DFT results

Q: What does r2SCAN+rVV10 give for Hf0.75Zr0.25O2 (Pbcn, SG 60) with scandium at 12.5% of cation sites, charge neutrality being kept by oxygen vacancies at 3.12% of oxygen sites (no applied stress, one SQS realization with cell contents Hf21Zr7Sc4O62)?
A: The effective coordination of Sc atoms is 5.1, the mean Sc bond length is 2.060 Å, the effective coordination of Hf atoms is 5.7, the mean Hf bond length is 2.075 Å, the effective coordination of Zr atoms is 5.8 and the mean Zr bond length is 2.098 Å.

Q: What does r2SCAN+rVV10 give for antipolar Pbca Hf0.5Zr0.5O2 co-doped with 3.12% Al and 3.12% Sc on the cation sublattice and charge-compensated by 1.56% vacancies on the O sublattice (no applied stress, one SQS realization with cell contents Hf15Zr15AlScO63)?
A: The effective coordination of Sc atoms is 6.8, the mean Sc bond length is 2.175 Å, the effective coordination of O atoms is 3.4 and the mean O bond length is 2.126 Å.

Task: estimate the r2SCAN+rVV10 result for Sc-substituted polar orthorhombic ZrO2 with Sc on 12.5% of cation sites and 3.12% of the O sites vacant to compensate it ((001) epitaxial film, +2% biaxial strain, alloy modeled by one Zr28Sc4O62 SQS) (remark: the polar phase is strongly distorted).
Answer: effective coordination of Sc atoms 6.0, mean Sc bond length 2.143 Å, effective coordination of Zr atoms 6.4, mean Zr bond length 2.148 Å, effective coordination of O atoms 3.3 and mean O bond length 2.149 Å